TM gives Cu2CdSiSSe3 [Cm] (+0.8% uniaxial strain along [100]) a uniaxial stress σ (positive in tension) of 0.475 GPa.
rVV10 predicts that Ti2Sn3S7Se3 [P3m1] (+1.5% [11-20] uniaxial strain, lateral dimensions fixed) has a uniaxial stress σ (positive in tension) of 1.608 GPa.